Relaxed structures from a DFT study of one H2O molecule in amorphous MgSiO3

They can include metastable forms, forms that only their symmetry keeps from distorting, and reference structures, such as a clean host or a free molecule. Many lattices were held, and may come from another functional. Learned potentials proposed many of the starting structures, and made any amorphous part.

A cell of the film with one added H2O (2 H, 22 Mg, 67 O and 22 Si atoms), relaxed in r2SCAN+rVV10:
113
Lattice="10.9693 -0.3859 0.3161 -0.3975 10.651 0.1756 0.3223 0.1796 11.1944" pbc="T T T"
Mg 7.62 1.534 0.27
O 1.816 10.022 0.431
Mg 0.73 8.457 0.556
O 9.312 5.896 0.737
Mg 5.062 6.893 0.67
O 1.022 1.886 0.895
O 1.351 6.651 0.913
O 9.348 0.804 1.053
O 3.94 8.523 1.111
O 8.019 3.605 1.237
Si 1.641 3.409 1.373
Mg 4.46 2.04 1.471
O 6.888 8.636 1.486
O 6.341 1.52 1.754
Mg 1.704 0.246 2.033
O 10.306 8.816 1.973
O 3.061 3.358 2.148
Mg 8.613 9.727 2.211
Mg 10.501 5.338 2.33
O 0.563 4.069 2.39
O 3.534 0.654 2.539
O 4.732 6.506 2.649
Si 7.752 3.794 2.88
Mg 3.088 7.858 2.89
O 1.429 9.007 2.982
O 6.286 4.451 3.084
Si -0.133 8.64 3.145
Si 6.798 1.036 3.21
Mg 6.07 8.615 3.242
O 0.416 1.265 3.531
O 8.865 4.725 3.509
O 7.195 10.299 3.476
O 10.361 6.749 3.64
O 7.773 2.327 3.695
Mg 3.298 4.709 3.736
Si 5.731 5.854 3.776
Si 4.187 0.06 3.874
O 4.304 9.157 3.942
Mg 0.718 3.108 4.1
O 2.336 6.398 4.106
O 6.881 6.958 4.085
O 5.52 0.973 4.205
O 9.805 9.218 4.32
Mg 8.711 6.432 4.629
Si 10.595 -0.044 4.888
O 2.466 3.421 4.937
O 4.841 5.37 5.029
O 3.125 0.175 5.076
Si 1.661 6.805 5.505
O 0.738 8.081 5.488
O 9.216 0.375 5.626
Mg 8.456 2.125 5.562
O 10.157 3.067 5.611
H 4.534 9.157 5.702
O 0.214 10.617 5.984
O 0.688 5.482 6.051
Si 2.13 0.284 6.309
O 8.762 7.691 6.295
O 4.63 2.584 6.365
Si 3.055 3.039 6.401
Si 10.299 4.257 6.649
O 8.941 5.194 6.612
O 4.536 9.456 6.64
O 2.675 6.876 6.819
O 2.133 1.781 6.893
Mg 8.405 9.491 6.924
O 7.206 2.164 6.986
Mg 4.508 5.628 6.986
H 5.462 9.533 6.959
Mg 0.15 8.803 7.152
O 3.02 4.276 7.421
Si 5.793 2.787 7.485
Si 8.887 6.623 7.492
O 1.856 9.826 7.67
Mg 1.615 5.435 7.888
Mg 3.42 8.427 7.973
O 6.793 9.403 8.022
O 5.725 4.288 8.101
O 5.081 7.218 8.124
O 10.531 3.691 8.179
O 10.288 6.72 8.28
O 9.714 9.562 8.405
O 7.636 6.843 8.488
Mg 7.323 0.781 8.669
O 5.546 1.667 8.719
Si 6.409 7.922 8.668
O 3.005 1.703 9.506
O 8.519 2.17 9.514
Si 9.668 3.271 9.519
O 1.538 6.274 9.58
Mg 1.863 10.594 9.566
O 3.529 9.317 9.726
O 0.326 8.797 9.904
Si 4.488 1.812 9.993
O 9.018 4.697 9.982
Mg 5.422 4.806 10.046
Si 10.098 9.48 9.954
Mg 10.63 6.481 10.191
O 11.238 0.231 10.297
O 6.324 8.181 10.301
O 7.396 0.07 10.508
O 10.766 2.817 10.627
O 4.027 6.086 10.772
O 8.862 8.943 10.816
O 5.004 3.09 10.853
Si 2.416 5.957 10.923
O 4.838 0.616 11.099
Si 7.288 9.227 11.138
O 2.084 4.386 11.192
O 6.859 5.659 11.259
Si 3.694 9.789 11.268
Si 10.99 1.423 11.428
Si 8.376 5.165 11.447

A cell of the film with one added H2O (2 H, 22 Mg, 67 O and 22 Si atoms), relaxed in r2SCAN+rVV10:
113
Lattice="10.9693 -0.3859 0.3161 -0.3975 10.651 0.1756 0.3223 0.1796 11.1944" pbc="T T T"
Mg 7.605 1.516 0.29
O 1.804 10.13 0.547
O 9.355 5.819 0.66
Mg 5.137 6.934 0.735
Mg 0.783 8.543 0.683
O 1.293 6.689 0.819
O 1.013 1.953 0.928
O 9.354 0.822 1.059
O 8.022 3.58 1.203
O 3.889 8.523 1.153
Si 1.63 3.472 1.371
O 6.779 8.463 1.447
Mg 4.473 2.057 1.592
O 6.341 1.49 1.792
O 10.24 8.702 2.025
Mg 8.596 9.661 2.019
Mg 1.78 0.334 2.175
O 3.037 3.387 2.163
Mg 10.445 5.351 2.338
O 0.557 4.125 2.401
O 4.775 6.52 2.682
O 3.58 0.719 2.802
Si 7.736 3.746 2.836
O 6.257 4.399 3.022
Mg 3.141 7.867 2.967
O 1.43 8.999 2.974
Si 6.897 0.965 3.201
Si -0.126 8.623 3.189
Mg 6.115 8.538 3.286
O 7.279 10.213 3.368
O 8.796 4.746 3.501
O 0.466 1.271 3.559
O 7.882 2.265 3.617
O 10.401 6.716 3.707
Mg 3.274 4.67 3.787
Si 5.739 5.79 3.786
O 4.378 9.113 3.924
Si 4.334 -0.009 4.03
Mg 0.671 3.133 4.114
O 2.333 6.377 4.125
O 6.902 6.875 4.163
O 5.709 0.869 4.306
O 9.871 9.202 4.401
Mg 8.762 6.578 4.707
Si 10.642 -0.035 4.921
O 2.439 3.361 4.989
H 7.906 4.44 5.03
O 4.803 5.319 5.013
O 3.407 -0.014 5.362
Si 1.679 6.775 5.537
O 0.766 8.053 5.538
O 9.276 0.43 5.644
Mg 8.332 2.149 5.623
O 10.097 3.109 5.623
O 7.261 3.938 5.57
O 0.315 10.611 5.984
O 0.72 5.448 6.097
Si 2.218 0.191 6.4
O 4.645 2.51 6.386
Si 3.076 2.972 6.435
H 7.161 4.405 6.418
O 8.887 7.816 6.417
Si 10.308 4.266 6.68
O 9.048 5.328 6.672
O 2.691 6.801 6.84
O 2.205 1.696 6.972
Mg 4.487 5.626 6.957
Mg 8.363 9.613 6.983
O 7.155 1.901 7.131
Mg 0.052 8.84 7.114
Si 5.78 2.669 7.54
O 3.064 4.212 7.458
Si 8.907 6.709 7.597
O 1.83 9.735 7.773
Mg 1.638 5.337 7.913
O 6.763 9.449 8.044
O 5.801 4.225 8.073
O 4.979 7.315 8.058
O 10.525 3.676 8.204
Mg 3.143 8.146 8.322
O 7.517 6.841 8.4
O 10.262 6.793 8.454
O 9.702 9.604 8.473
Si 6.332 7.982 8.604
Mg 7.224 0.69 8.743
O 5.458 1.652 8.83
O 8.569 2.029 9.536
Si 9.629 3.215 9.523
O 1.766 6.427 9.487
O 2.947 1.776 9.637
Mg 1.839 10.652 9.64
O 3.474 9.362 9.83
O 8.853 4.591 9.916
O 0.281 0.684 10.004
O 0.336 8.886 10.033
Si 10.098 9.541 10.018
Si 4.436 1.867 10.111
Mg 5.489 4.81 10.074
Mg 10.827 6.578 10.306
O 6.299 8.162 10.252
O 7.277 0.043 10.603
O 10.749 2.879 10.659
O 4.1 6.119 10.812
O 5.006 3.139 10.94
Si 2.491 6.016 10.918
O 8.85 9.079 10.933
Si 7.218 9.191 11.14
O 4.787 0.677 11.226
O 2.084 4.459 11.18
O 6.88 5.686 11.279
Si 8.377 5.132 11.399
Si 3.664 9.842 11.369
Si 10.992 1.48 11.455

A cell of the film with one added H2O (2 H, 22 Mg, 67 O and 22 Si atoms), relaxed in r2SCAN+rVV10:
113
Lattice="10.9693 -0.3859 0.3161 -0.3975 10.651 0.1756 0.3223 0.1796 11.1944" pbc="T T T"
Mg 7.613 1.532 0.276
O 1.805 10.123 0.498
O 9.351 5.825 0.602
Mg 0.773 8.537 0.597
Mg 5.101 6.918 0.69
O 1.304 6.689 0.776
O 1.025 1.956 0.897
O 9.347 0.835 1.056
O 3.889 8.511 1.11
O 7.999 3.578 1.203
Si 1.652 3.482 1.318
O 6.81 8.536 1.442
Mg 4.482 2.052 1.545
O 6.359 1.52 1.79
O 10.249 8.732 1.928
Mg 1.768 0.349 2.122
O 3.071 3.407 2.087
Mg 8.62 9.71 2.114
O 0.591 4.157 2.339
Mg 10.491 5.385 2.259
O 4.716 6.453 2.638
O 3.568 0.722 2.733
Si 7.765 3.777 2.851
Mg 3.112 7.878 2.933
O 1.422 9.034 2.93
O 6.294 4.416 3.081
Si -0.139 8.664 3.11
Si 6.868 1.016 3.227
Mg 6.131 8.61 3.279
O 8.873 4.754 3.412
O 7.266 10.277 3.408
O 0.477 1.346 3.516
O 10.387 6.764 3.617
O 7.817 2.332 3.708
Mg 3.279 4.734 3.701
Si 5.734 5.823 3.757
O 4.363 9.125 3.877
Si 4.297 0 3.978
Mg 0.653 3.219 4.076
O 2.308 6.403 4.091
O 6.891 6.921 4.084
O 5.646 0.898 4.277
O 9.849 9.303 4.251
Mg 8.746 6.442 4.567
Si 10.641 0.021 4.85
O 2.421 3.445 4.914
O 4.837 5.337 5.005
O 3.369 0.005 5.306
Si 1.609 6.78 5.495
O 0.728 8.082 5.473
O 9.291 0.489 5.595
Mg 8.399 2.189 5.649
O 10.122 3.15 5.596
O 0.298 10.625 5.903
O 0.656 5.474 6.049
Si 2.184 0.225 6.344
O 4.556 2.505 6.274
Si 3.008 3.023 6.358
O 9.1 5.58 6.375
O 8.872 8.029 6.354
Si 10.177 4.333 6.664
O 2.644 6.817 6.79
O 2.137 1.745 6.888
O 6.968 1.689 6.927
Mg 4.421 5.682 6.895
Mg -0.018 8.905 7.015
Mg 8.314 9.745 6.967
O 8.323 3.648 7.31
Si 5.676 2.558 7.423
O 3.06 4.235 7.417
Si 8.87 6.844 7.431
H 7.489 4.179 7.512
O 1.801 9.779 7.721
H 8.206 2.863 7.916
Mg 1.566 5.313 7.853
O 5.854 4.103 7.996
O 6.716 9.443 8.015
O 4.934 7.303 8.057
O 10.635 3.835 8.231
O 7.469 6.834 8.249
Mg 3.081 8.143 8.272
O 10.175 6.863 8.368
O 9.694 9.713 8.425
Si 6.304 7.97 8.57
Mg 7.13 0.618 8.698
O 5.389 1.587 8.749
O 8.622 2.05 9.345
O 1.719 6.429 9.431
Si 9.693 3.259 9.487
O 2.92 1.768 9.604
Mg 1.817 10.638 9.598
O 3.459 9.346 9.783
O 8.82 4.56 9.917
O 0.34 8.904 9.944
O 0.268 0.686 10
Mg 5.472 4.795 10.03
Si 10.088 9.559 9.961
Si 4.413 1.842 10.063
Mg 10.761 6.607 10.198
O 6.317 8.16 10.227
O 7.329 0.063 10.559
O 10.732 2.872 10.663
O 4.08 6.108 10.74
Si 2.467 6.013 10.849
O 8.85 9.015 10.833
O 5.028 3.107 10.867
O 2.078 4.451 11.112
Si 7.249 9.197 11.113
O 4.799 0.655 11.169
O 6.861 5.675 11.254
Si 3.657 9.825 11.322
Si 8.365 5.127 11.392
Si 10.992 1.472 11.451

A cell of the film with one added H2O (2 H, 22 Mg, 67 O and 22 Si atoms), relaxed in r2SCAN+rVV10:
113
Lattice="10.7561 0.1257 0.0137 0.1298 10.3832 -0.0015 0.0149 -0.0078 11.4835" pbc="T T T"
O 10.364 6.716 0.138
Si 7.722 3.907 0.17
O 7.161 5.391 0.184
O 2.853 7.631 0.25
Si 9.598 8.12 0.172
O 1.396 2.402 0.296
O 3.791 3.599 0.546
O 8.068 8.033 0.587
Mg 4.029 9.272 0.586
H 1.854 0.695 0.664
Mg 5.134 5.118 0.711
O 8.289 0.38 0.878
Mg 10.325 4.96 0.915
O 9.007 3.512 1.004
H 1.392 9.668 0.952
O 4.698 0.718 1.12
O 6.468 3.157 1.055
Si 2.276 3.501 1.124
O 2.198 10.212 1.09
O 1.534 4.949 1.173
Mg 6.827 9.472 1.21
O 10.448 9.052 1.256
O 5.425 8.097 1.74
Mg 2.233 6.655 1.925
Si 9.606 10.32 1.872
O 10.506 1.061 2.347
O 4.181 5.805 2.451
Si 4.908 0.94 2.695
Mg 9.594 2.719 2.717
O 2.224 3.024 2.698
Si 6.698 3.148 2.702
O 9.813 4.814 2.992
Si 4.792 7.289 2.96
O 5.193 2.579 3.092
O 7.024 4.738 3.114
O 6.267 10.416 3.13
O 7.824 2.253 3.345
O 3.404 8.213 3.27
O 8.887 9.703 3.295
Mg 1.429 1.209 3.378
O 3.523 0.579 3.466
Mg 3.782 4.024 3.634
Si 8.473 5.428 3.623
O 8.442 7.044 3.593
O 1.357 6.331 3.66
Mg 0.908 4.34 4.02
O 5.634 7.082 4.302
Si 8.902 8.432 4.34
Si 3.294 9.527 4.276
O 10.708 2.688 4.416
Mg 7.454 0.6 4.453
O 1.767 9.931 4.555
O 10.415 8.228 4.878
Si 0.826 6.952 5.041
O 2.43 3.938 5.121
O 8.31 4.999 5.223
O 4.895 4.159 5.333
Mg 6.192 5.504 5.32
O 7.923 8.938 5.539
O 4.364 9.426 5.459
O 10.788 5.731 5.655
Mg 5.962 8.372 5.791
O 8.695 1.611 5.865
Si 10.208 2.26 5.907
O 6.333 0.95 6.081
O 1.82 7.549 6.144
Si 3.581 3.823 6.252
Mg 1.037 9.549 6.343
Si 9.506 5.07 6.392
O 0.496 1.145 6.551
Mg 4.532 0.5 6.802
O 9.995 3.607 6.828
O 6.485 6.744 6.756
O 3.612 2.317 6.912
Si 7.488 1.523 7.052
O 3.322 4.889 7.45
O 7.032 2.986 7.624
O 8.899 5.931 7.575
O 10.342 9.236 7.65
O 2.78 10.155 7.597
Mg 1.936 1.636 7.687
Mg 2.361 6.573 7.786
Mg 8.376 9.158 7.758
Si 7.39 6.425 8.038
O 5.623 9.72 8.143
O 8.063 0.632 8.244
O 0.686 7.083 8.78
O 6.727 5.219 8.864
Si 6.576 3.627 9.041
O 7.605 7.706 8.957
Si 0.16 8.587 9.039
O 3.422 7.894 9.068
Si 2.911 9.481 9.055
O 1.79 2.707 9.245
Mg 3.323 3.957 9.2
O 5.114 3.316 9.623
O 1.413 9.462 9.653
Si 5.606 10.052 9.713
O 2.579 5.628 9.901
O 3.909 10.337 10.035
O 10.259 1.582 10.137
O 6.289 0.953 10.244
O 7.701 3.179 10.186
Mg 0.658 5.791 10.16
O 9.755 8.855 10.19
Mg 8.397 1.077 10.263
Si 0.542 2.619 10.329
Si 3.478 6.867 10.43
O 10.671 4.231 10.504
O 4.943 6.333 10.724
Mg 6.763 7.199 10.812
O 5.798 8.946 10.876
Mg 5.044 2.125 11.265

A cell of the film with one added H2O (2 H, 22 Mg, 67 O and 22 Si atoms), relaxed in r2SCAN+rVV10:
113
Lattice="10.7561 0.1257 0.0137 0.1298 10.3832 -0.0015 0.0149 -0.0078 11.4835" pbc="T T T"
O 1.286 2.585 0.186
Si 7.737 3.839 0.158
O 7.272 5.358 0.203
O 2.886 7.747 0.214
H 1.272 1.203 0.309
O 10.494 6.736 0.317
Si 9.67 8.12 0.312
O 1.027 0.186 0.37
O 3.755 3.612 0.451
O 8.906 0.423 0.607
O 8.133 8.036 0.657
Mg 4.364 9.09 0.707
Mg 5.15 5.09 0.754
Mg 10.249 4.897 0.89
O 6.439 3.139 1.017
O 9.026 3.383 0.967
O 1.507 5.051 1.019
O 4.323 0.738 1.069
Si 2.253 3.611 1.059
Si 10.317 0.138 1.287
O 10.598 8.886 1.472
Mg 1.565 6.989 1.661
O 5.63 7.986 1.848
Mg 7.257 9.21 1.945
O 10.722 1.082 2.499
O 4.293 5.749 2.495
Si 4.734 1.029 2.593
O 2.161 3.158 2.634
Mg 9.556 2.611 2.726
Si 6.626 3.159 2.672
O 9.756 4.783 2.944
O 6.013 0.171 2.975
O 5.088 2.643 3.001
Si 4.795 7.238 3.018
O 6.98 4.731 3.091
O 3.481 8.32 3.171
O 7.753 2.267 3.312
O 3.437 0.671 3.513
O 8.481 9.553 3.492
Mg 3.745 4.127 3.6
Si 8.431 5.363 3.644
O 1.24 6.447 3.577
Mg 1.459 1.388 3.691
O 8.392 6.965 3.733
Mg 0.857 4.416 3.969
Si 3.298 9.551 4.268
Mg 7.357 0.649 4.365
O 10.671 2.763 4.446
O 5.538 7.096 4.434
Si 8.757 8.376 4.534
O 1.77 9.902 4.585
Si 0.743 6.99 5.014
O 10.337 8.277 4.961
O 2.382 3.938 5.08
O 8.267 4.871 5.23
O 4.862 4.128 5.298
Mg 6.146 5.49 5.373
O 4.376 9.452 5.44
O 10.72 5.725 5.579
O 8.687 1.612 5.843
Si 10.181 2.286 5.923
O 7.871 8.667 5.866
O 6.329 0.942 6.04
Mg 5.861 8.323 6.043
O 1.768 7.505 6.135
Si 3.545 3.809 6.21
Mg 0.979 9.524 6.33
Si 9.472 5.052 6.375
O 0.494 1.152 6.503
Mg 4.524 0.527 6.755
O 3.564 2.296 6.85
O 9.991 3.614 6.873
O 6.322 6.619 6.91
Si 7.49 1.489 7.019
O 3.319 4.879 7.411
O 8.863 5.962 7.518
O 2.737 10.14 7.542
O 7.046 2.951 7.606
Mg 1.907 1.642 7.685
O 10.353 9.225 7.727
Mg 2.358 6.547 7.774
Mg 8.377 9.095 7.775
Si 7.372 6.386 8.094
O 5.628 9.678 8.072
O 8.056 0.59 8.211
O 0.722 7.041 8.837
Si 6.604 3.568 9.034
O 6.811 5.154 8.957
O 7.64 7.665 9.012
O 3.472 7.906 9.028
Si 2.976 9.488 8.988
O 1.786 2.874 9.149
Si 0.192 8.532 9.074
Mg 3.389 4.014 9.185
O 5.125 3.243 9.566
O 1.471 9.448 9.641
Si 5.617 10.007 9.661
O 3.808 0.056 9.898
O 10.317 1.687 9.871
O 2.666 5.679 9.894
Si 0.487 2.797 10.15
Mg 8.466 1.081 10.189
O 7.705 3.091 10.184
O 6.32 0.863 10.263
Mg 0.789 5.82 10.298
O 9.897 8.809 10.319
O 10.545 4.358 10.39
Si 3.558 6.923 10.433
O 5.689 8.828 10.749
O 4.986 6.321 10.789
Mg 6.813 7.207 10.891
H 1.245 10.13 10.931
Mg 4.957 2.036 11.178

A cell of the film with one added H2O (2 H, 22 Mg, 67 O and 22 Si atoms), relaxed in r2SCAN+rVV10:
113
Lattice="11.0697 0.0498 -0.2402 0.0498 10.888 -0.0206 -0.242 -0.0206 10.9613" pbc="T T T"
Mg 4.988 6.663 -0.094
Mg 5.994 3.436 -0.017
O 7 1.701 0.056
O 5.088 10.702 0.139
O 4.39 4.862 0.273
Si 9.04 9.868 0.416
O 9.864 0.33 0.541
Si 3.214 3.811 0.489
H 2.459 6.819 0.475
O 3.09 7.558 0.469
O 1.967 10.87 0.464
Mg 8.778 2.058 0.791
Si 7.314 5.623 0.929
O 4.025 2.54 1.123
Mg 3.639 0.626 1.199
Mg 10.023 4.855 1.3
O 8.726 6.301 1.288
O 7.252 4.091 1.504
O 2.038 4.27 1.514
O 6.19 6.661 1.557
Mg 10.081 7.686 1.736
Mg 0.507 10.833 1.694
O 8.715 9.166 1.811
O 0.319 6.145 1.991
Mg 6.935 8.447 2.314
Mg 2.778 8.349 2.398
O 0.602 8.925 2.357
O 8.271 1.4 2.591
Si 1.632 5.43 2.615
O 3.442 10.273 2.603
O 9.971 3.676 2.846
O 2.859 6.425 2.83
O 6.22 10.425 2.791
O 4.897 8.295 2.926
Mg 4.823 6.347 3.017
Mg 4.325 2.873 3.216
Mg 7.885 3.421 3.343
Si 6.982 0.877 3.365
Si 4.765 9.825 3.398
O 6.022 2.121 3.54
O 2.724 1.92 3.591
O 0.719 0.116 3.749
O 4.87 4.565 3.935
O 7.987 8.05 3.946
Si 0.691 9.347 3.93
O 1.184 4.697 3.993
Si 10.903 3.872 4.15
O 8.073 5.224 4.168
Si 1.614 1.332 4.525
O 2.042 8.662 4.516
Si 7.645 6.667 4.644
O 10.583 8.825 4.633
O 6.011 6.633 4.767
O 7.434 0.303 4.893
O 0.462 2.401 4.95
O 4.657 10.1 4.958
Mg 8.759 9.536 5.102
O 8.462 2.723 5.222
Si 5.315 5.226 5.341
O 10.385 4.59 5.511
Si 8.308 1.323 5.939
O 3.966 5.935 5.918
Mg 0.853 7.603 5.894
O 2.052 0.654 5.957
Mg 3.026 9.681 5.976
Mg 8.447 4.486 6.104
O 9.585 0.357 6.183
O 8.276 6.744 6.21
O 6.278 4.523 6.405
Mg 5.805 10.391 6.455
O 7.36 9.18 6.579
O 4.804 1.377 6.907
O 1.516 6.131 6.905
Mg 0.753 4.255 6.987
O 1.367 9.145 7.019
Mg 0.315 0.532 7.083
Si 3.015 5.572 7.159
O 7.395 1.493 7.288
O 2.813 3.987 7.296
Si 7.55 7.764 7.276
Mg 2.989 1.975 7.388
O 4.359 9.051 7.415
O 6.163 7.008 7.707
O 0.972 2.317 7.806
Si 5.933 1.763 7.993
O 8.461 4.527 8.165
Si 4.77 7.712 8.26
Mg 6.508 4.854 8.383
O 3.763 6.4 8.392
O 8.441 7.881 8.596
Si 1.09 8.975 8.585
O -0.002 7.807 8.797
O 5.807 0.353 8.907
O 5.744 3.081 8.888
O -0.07 4.206 8.975
O 0.396 10.447 8.973
O 2.709 0.721 9.098
Si 0.921 2.961 9.306
Si 9.497 4.57 9.381
Mg 4.052 10.027 9.366
Si 9.749 7.603 9.452
O 2.385 8.868 9.496
O 5.021 8.215 9.752
Si 1.354 0.464 9.963
O 2.267 3.512 10.002
O 9.784 6.082 9.953
O 0.398 1.78 10.257
O 6.57 5.445 10.325
Si 6.205 0.271 10.517
H 2.591 8.141 10.538
O 7.432 10.034 10.548
O 9.311 3.664 10.712
O 9.762 8.628 10.712

A cell of the film with one added H2O (2 H, 22 Mg, 67 O and 22 Si atoms), relaxed in r2SCAN+rVV10:
113
Lattice="11.0697 0.0498 -0.2402 0.0498 10.888 -0.0206 -0.242 -0.0206 10.9613" pbc="T T T"
Mg 6.036 3.346 -0.058
O 9.793 8.522 -0.144
O 7.363 9.839 -0.099
O 4.442 4.705 0.033
O 6.923 1.596 0.185
O 4.831 10.781 0.185
O 9.68 0.23 0.328
Si 3.222 3.776 0.427
Si 8.876 9.791 0.463
Mg 8.78 1.97 0.744
O 1.807 10.892 0.671
H 0.278 2.342 0.947
Si 7.245 5.582 0.892
O 3.975 2.576 1.222
Mg 9.899 5.021 1.161
Mg 2.355 8.769 1.296
O 2.051 4.43 1.354
O 8.537 6.46 1.36
Mg 3.528 0.687 1.548
O 7.376 4.066 1.459
O 6.016 6.499 1.457
O 11.006 2.085 1.568
O 0.23 6.29 1.722
Mg 0.126 0.09 1.863
Mg 10.037 7.775 1.96
O 8.757 9.299 1.986
O 2.834 6.869 2.097
H 10.734 2.866 2.179
Mg 7.18 8.097 2.207
Si 1.659 5.756 2.252
O 0.584 8.997 2.385
O 3.418 9.903 2.494
O 8.289 1.481 2.616
O 5.833 0.038 2.777
O 10.155 3.969 2.849
Mg 4.673 6.615 2.938
O 5.45 8.401 2.963
Mg 4.425 2.958 3.244
Si 4.786 9.789 3.34
Si 6.936 1.067 3.391
Mg 8.035 3.427 3.365
O 3.022 1.619 3.541
O 6.215 2.458 3.719
O 0.788 0.127 3.838
O 1.349 5.175 3.775
O 4.625 4.778 3.862
O 8.236 7.843 3.894
Si 0.835 9.334 3.972
Si 0.165 4.133 4.294
O 8.124 5.125 4.251
Si 1.774 1.329 4.489
O 10.663 8.829 4.639
O 0.885 2.693 4.676
O 6.072 6.632 4.749
Si 7.701 6.577 4.684
O 2.073 8.654 4.731
O 7.449 0.318 4.839
O 4.609 10.051 4.916
Mg 8.811 9.49 4.969
O 8.662 2.663 5.326
Si 5.227 5.306 5.285
O 10.615 4.715 5.446
O 3.942 6.091 5.94
O 2.073 0.695 5.984
Si 8.381 1.241 5.958
Mg 0.902 7.668 6.047
Mg 8.654 4.447 6.074
Mg 3.068 9.695 6.071
O 9.639 0.247 6.188
O 6.102 4.501 6.35
O 8.294 6.665 6.26
Mg 5.884 10.418 6.282
O 7.376 9.122 6.429
O 4.793 1.25 6.997
Mg 0.826 4.263 7.043
O 1.55 6.151 7.041
Mg 0.384 0.319 7.186
Si 3.058 5.59 7.192
Si 7.573 7.771 7.24
O 7.376 1.304 7.259
O 2.867 3.99 7.262
O 1.438 9.128 7.333
Mg 2.994 1.95 7.423
O 4.312 9.038 7.504
O 6.192 7.049 7.734
O 0.95 2.284 7.776
Si 5.962 1.599 8.06
O 8.475 4.402 8.083
Mg 6.502 4.739 8.276
Si 4.792 7.711 8.292
O 3.858 6.333 8.453
O 8.473 7.98 8.544
O 5.843 2.967 8.889
Si 1.078 8.864 8.899
O 5.836 0.254 9.032
O -0.065 4.186 9.005
O -0.009 7.67 8.987
O 2.539 0.574 9.152
O 0.273 10.306 9.206
Si 0.887 2.886 9.28
Si 9.455 4.489 9.339
Si 9.656 7.546 9.518
Mg 3.899 9.924 9.498
O 4.938 8.163 9.824
O 2.264 3.338 9.975
O 9.564 6.002 9.958
O 2.21 8.755 10.041
Si 1.24 0.379 10.114
O 0.303 1.744 10.242
O 6.62 5.39 10.253
Si 6.031 0.19 10.677
O 9.279 3.611 10.682
Mg 4.814 6.428 10.653

A cell of the film with one added H2O (2 H, 22 Mg, 67 O and 22 Si atoms), relaxed in r2SCAN+rVV10:
113
Lattice="11.0697 0.0498 -0.2402 0.0498 10.888 -0.0206 -0.242 -0.0206 10.9613" pbc="T T T"
Mg 5.182 6.485 -0.064
O 4.375 4.793 -0.045
O 7.309 7.843 -0.042
O 6.857 1.767 0.088
O 4.969 10.728 0.186
Si 3.207 3.805 0.373
Si 8.998 9.966 0.444
O 9.797 0.445 0.558
O 1.837 0.112 0.674
Mg 8.627 2.167 0.812
O 4.04 2.605 1.113
Si 7.361 5.369 1.066
Mg 10.071 4.889 1.222
Mg 2.382 8.715 1.271
O 2.086 4.38 1.393
O 8.666 6.271 1.445
Mg 3.651 0.683 1.516
O 7.543 3.853 1.538
O 0.317 6.29 1.608
O 6.098 6.175 1.697
Mg 10.089 7.765 1.751
Mg 0.295 0.125 1.856
O 8.762 9.272 1.87
O 2.888 6.84 2.105
Mg 7.255 7.986 2.072
Si 1.698 5.737 2.24
O 0.6 9.012 2.35
O 3.413 9.881 2.443
O 8.241 1.401 2.633
O 5.476 8.383 2.732
O 5.757 0.075 2.79
O 10.195 3.743 2.788
Mg 4.701 6.599 3.015
Mg 4.44 2.972 3.199
Si 4.793 9.722 3.261
Si 6.883 1.07 3.414
Mg 8.142 3.357 3.435
O 3.055 1.603 3.48
O 6.205 2.475 3.747
O 1.29 5.163 3.733
O 0.816 0.156 3.794
O 4.57 4.75 3.893
O 8.176 7.863 3.861
Si 0.811 9.345 3.946
Si 0.153 4.043 4.225
O 8.098 5.123 4.23
Si 1.838 1.323 4.475
Si 7.665 6.582 4.642
O 10.633 8.894 4.626
O 0.977 2.687 4.701
O 6.029 6.636 4.721
O 2.035 8.651 4.709
O 7.383 0.325 4.873
Mg 8.757 9.493 4.925
O 4.619 9.873 4.855
O 8.641 2.66 5.341
Si 5.201 5.3 5.285
O 10.576 4.639 5.369
O 3.926 6.123 5.914
O 2.102 0.675 5.964
Si 8.347 1.243 5.975
Mg 3.072 9.655 6.045
Mg 8.632 4.467 6.064
Mg 0.849 7.714 6.052
O 9.603 0.25 6.195
O 8.245 6.676 6.232
Mg 5.851 10.423 6.204
O 6.105 4.53 6.344
O 7.303 9.115 6.384
O 4.77 1.277 6.859
Mg 0.799 4.236 6.963
O 1.492 6.144 6.953
Si 3.002 5.6 7.129
Mg 0.366 0.357 7.16
O 2.837 3.997 7.188
Si 7.55 7.79 7.216
O 7.356 1.353 7.28
O 1.475 9.174 7.315
Mg 2.972 1.974 7.411
O 4.316 9.034 7.516
O 0.912 2.3 7.776
O 6.208 7.057 7.84
Si 5.889 1.659 7.961
O 8.441 4.467 8.083
Mg 6.484 4.761 8.26
Si 4.73 7.677 8.292
O 3.777 6.344 8.391
O 8.524 8.109 8.449
O 5.707 3.026 8.784
O 0.039 7.732 8.912
Si 1.12 8.935 8.884
O 5.695 0.346 8.964
O -0.095 4.254 8.958
O 2.589 0.648 9.151
O 0.323 10.379 9.189
Si 0.828 2.941 9.276
Si 9.442 4.596 9.327
Si 9.7 7.683 9.443
Mg 3.927 9.983 9.481
O 4.853 8.125 9.841
O 2.226 3.404 9.928
O 9.513 6.144 9.874
O 2.228 8.815 10.046
Si 1.273 0.48 10.101
O 0.296 1.798 10.261
O 6.67 5.259 10.399
H 7.283 7.006 10.428
H 6.414 8.31 10.364
Si 6.077 0.332 10.575
O 7.398 10.213 10.59
O 9.311 3.7 10.659
O 9.705 8.705 10.711
Mg 5.654 3.393 10.793
